Computed values

Ca₂MgIrO₆ (C2/m, No. 12) by DFT-r2SCAN -> mean combined spin moment of each Ir atom and the polarization it induces 2.79 μ_B
Rb₃Mo₂Cl₉ (P6₃/mmc, No. 194) by r²SCAN+U+rVV10 -> mean combined spin moment of each Mo atom and the polarization it induces 3 μ_B
Ba₂ScIrO₆ (Fm-3m, No. 225) by DFT-r2SCAN -> mean combined spin moment of each Ir atom and the polarization it induces 1.99 μ_B
La₂Mo₂O₇ (I4₁/a, No. 88) by r²SCAN+U -> mean combined spin moment of each Mo atom and the polarization it induces 2 μ_B
GdCrO₄ (I4₁22, No. 98) by r²SCAN+U -> mean combined spin moment of each Gd atom and the polarization it induces 7 μ_B, mean combined spin moment of each Cr atom and the polarization it induces 1 μ_B
CrF₅ (P2₁2₁2₁, No. 19) by r²SCAN+U+rVV10 -> mean combined spin moment of each Cr atom and the polarization it induces 1 μ_B
MnTi(BO₃)₂ (R-3, No. 148) by r²SCAN+U (remark: Some of its fitted couplings may be false, so none of these values can be relied on) -> mean combined spin moment of each Mn atom and the polarization it induces 5 μ_B
Sr₄Nb₃MoO₁₂ (Im-3m, No. 229) by DFT-r2SCAN -> mean combined spin moment of each Mo atom and the polarization it induces 1 μ_B